Crystal & Case & Method & Remark & Vertical charge transition level above the VBM of amorphous ZrO2 (charge -2 → -1) [eV] & E_rel (q: -2 → -1, after the vertical transition) [eV] & Total mass-weighted displacement, -1/-2 [amu^½ Å] \\
\hline
interstitial H near the a-ZrO2/a-Al2O3 interface & site in a-ZrO2 at 4.2 Å from interface no. 2, bound to 1 O in the +1 state and to 2 Zr in the -2 state & HSE & one site in one model; the glass itself may hold the carrier; this method missed its lab check; includes rebonding & 3.75 & 1.08 & 4.7 \\